Simulation summary

compound & space group & method & result \\
\hline
RuIrBeO & P3m1 & r²SCAN & reflectance at 58.4 nm by TDDFT 29.5 %; reflectance at 30.4 nm by TDDFT 1.55 %; depth of absorption at 58.4 nm by TDDFT 3.9 nm; depth of absorption at 30.4 nm by TDDFT 17.0 nm \\
Cs2NaAlBr6 & Fm-3m & LDA & reflectance at 58.4 nm by TDDFT 5.8 %; reflectance at 30.4 nm by TDDFT 0.33 %; depth of absorption at 58.4 nm by TDDFT 17.0 nm; depth of absorption at 30.4 nm by TDDFT 96.5 nm; depth of absorption at 30.4 nm over that at 58.4 nm 5.7 \\
Mo₂BC (molybdenum borocarbide) & Cmcm & LDA & reflectance at 58.4 nm by TDDFT 33.0 %; reflectance at 30.4 nm by TDDFT 2.31 %; depth of absorption at 58.4 nm by TDDFT 5.6 nm; depth of absorption at 30.4 nm by TDDFT 8.7 nm \\
Al₃O₃N & R-3m & r²SCAN & reflectance at 58.4 nm by TDDFT 30.8 %; reflectance at 30.4 nm by TDDFT 1.09 %; depth of absorption at 58.4 nm by TDDFT 5.4 nm; depth of absorption at 30.4 nm by TDDFT 21.7 nm \\
Os₂AlSi & Fm-3m & LDA & reflectance at 58.4 nm by TDDFT 37.5 %; reflectance at 30.4 nm by TDDFT 0.98 %; depth of absorption at 58.4 nm by TDDFT 6.9 nm; depth of absorption at 30.4 nm by TDDFT 31.6 nm \\
MgGeO3 & R3c & r²SCAN & reflectance at 58.4 nm by TDDFT 20.7 %; reflectance at 30.4 nm by TDDFT 0.84 %; depth of absorption at 58.4 nm by TDDFT 6.4 nm; depth of absorption at 30.4 nm by TDDFT 23.2 nm \\
TcIr₂ & Cmcm & LDA & reflectance at 58.4 nm by TDDFT 36.2 %; reflectance at 30.4 nm by TDDFT 1.48 %; depth of absorption at 58.4 nm by TDDFT 3.6 nm; depth of absorption at 30.4 nm by TDDFT 12.1 nm \\
Cs2LiAlCl6 & Fm-3m & LDA & reflectance at 58.4 nm by TDDFT 13.0 %; reflectance at 30.4 nm by TDDFT 0.38 %; depth of absorption at 58.4 nm by TDDFT 10.3 nm; depth of absorption at 30.4 nm by TDDFT 180.8 nm; depth of absorption at 30.4 nm over that at 58.4 nm 17.6 \\
VMo₁₁ & Immm & LDA & reflectance at 58.4 nm by TDDFT 33.2 %; reflectance at 30.4 nm by TDDFT 6.54 %; depth of absorption at 58.4 nm by TDDFT 6.1 nm; depth of absorption at 30.4 nm by TDDFT 4.6 nm \\
Li₄PCl & I4₁/a & LDA & reflectance at 58.4 nm by TDDFT 2.1 %; reflectance at 30.4 nm by TDDFT 0.06 %; depth of absorption at 58.4 nm by TDDFT 32.6 nm; depth of absorption at 30.4 nm by TDDFT 651.8 nm; depth of absorption at 30.4 nm over that at 58.4 nm 20.0 \\